rhombohedral SnGe₂Pb₂ (R3m) by PET-OMAD-S (machine-learned potential) => GH 11.63 GPa, VRH-averaged elastic modulus E 31.73 GPa, second-order elastic constant C11 51.87 GPa, second-order elastic constant C12 29.97 GPa, second-order elastic constant C13 31.34 GPa, second-order elastic constant C33 64.77 GPa
cubic Ba₂AsTaO₆ (Fm3̄m) by MACE-MPA-0 (machine-learned potential) => GH 60.68 GPa, VRH-averaged elastic modulus E 159.1 GPa, second-order elastic constant C11 203.6 GPa, second-order elastic constant C12 108.9 GPa, second-order elastic constant C44 71.66 GPa, isotropic Poisson ratio (VRH) 0.311
wurtzite aluminium arsenide (P6₃mc), on the lattice of GaAs by MACE-MPA-0 (machine-learned potential) => GH 34.55 GPa, VRH-averaged elastic modulus E 90.93 GPa, second-order elastic constant C11 129.7 GPa, second-order elastic constant C12 62.73 GPa, second-order elastic constant C13 50.01 GPa, second-order elastic constant C33 156.2 GPa; vs observed: unstrained AlAs (F-43m): shear modulus = 42.4 GPa, Young's modulus = 116 GPa
Ba2Pd4PBi3 (P4mm) by PET-OMat-S (machine-learned potential) => GH 20.00 GPa, VRH-averaged elastic modulus E 52.81 GPa, second-order elastic constant C11 92.70 GPa, second-order elastic constant C12 21.43 GPa, second-order elastic constant C13 39.87 GPa, second-order elastic constant C33 57.50 GPa
trigonal ordered Cd₀.₅Zn₀.₅S (P3m1) by PET-OMAD-S+D3(BJ) (machine-learned potential) => GH 22.35 GPa, VRH-averaged elastic modulus E 60.68 GPa, second-order elastic constant C11 98.62 GPa, second-order elastic constant C12 56.47 GPa, second-order elastic constant C13 50.46 GPa, second-order elastic constant C33 129.9 GPa
B20 ruthenium monosilicide by PET-OMat-S (machine-learned potential) => GH 86.80 GPa, VRH-averaged elastic modulus E 226.2 GPa, second-order elastic constant C11 260.1 GPa, second-order elastic constant C12 157.4 GPa, second-order elastic constant C44 123.3 GPa, isotropic Poisson ratio (VRH) 0.303
InCu7O4 (C2/m) by MACE-MPA-0 (machine-learned potential) => GH 8.00 GPa, VRH-averaged elastic modulus E 23.07 GPa, isotropic Poisson ratio (VRH) 0.442, longitudinal sound velocity vl (polycrystalline) 3.575 km s⁻¹, transverse elastic wave velocity in the polycrystal 1.157 km s⁻¹, Debye temperature derived from elastic moduli 161.0 K
monoclinic PtNiCu₂ (C2/m) by PET-OMat-S (machine-learned potential) => GH 67.97 GPa, VRH-averaged elastic modulus E 181.4 GPa, isotropic Poisson ratio (VRH) 0.334, longitudinal sound velocity vl (polycrystalline) 4.660 km s⁻¹, transverse elastic wave velocity in the polycrystal 2.325 km s⁻¹, Debye temperature derived from elastic moduli 334.0 K
monoclinic Tl₂Y₂S₃O (Pm) by MACE-MPA-0 (machine-learned potential) => GH 16.45 GPa, VRH-averaged elastic modulus E 41.88 GPa, isotropic Poisson ratio (VRH) 0.273, longitudinal sound velocity vl (polycrystalline) 3.019 km s⁻¹, transverse elastic wave velocity in the polycrystal 1.688 km s⁻¹, Debye temperature derived from elastic moduli 191.0 K
tetragonal ZrSi₅N₈ (I4̄) by GFN1-xTB (tight binding) (remark: doubtful: the cell is unstable against strain in DFT) => GH 59.33 GPa, VRH-averaged elastic modulus E 161.6 GPa, second-order elastic constant C11 249.5 GPa, second-order elastic constant C12 183.9 GPa, second-order elastic constant C13 160.9 GPa, second-order elastic constant C33 241.9 GPa
InTe (P63/mmc), at 2 GPa by PBE+D3(BJ) => GH 16.53 GPa, VRH-averaged elastic modulus E 42.94 GPa, second-order elastic constant C11 59.72 GPa, second-order elastic constant C12 24.77 GPa, second-order elastic constant C13 21.58 GPa, second-order elastic constant C33 65.20 GPa
cubic LuIn₃ (Pm3̄m) by PET-OMAD-S (machine-learned potential) => GH 19.85 GPa, VRH-averaged elastic modulus E 53.84 GPa, second-order elastic constant C11 81.76 GPa, second-order elastic constant C12 52.78 GPa, second-order elastic constant C44 24.51 GPa, isotropic Poisson ratio (VRH) 0.356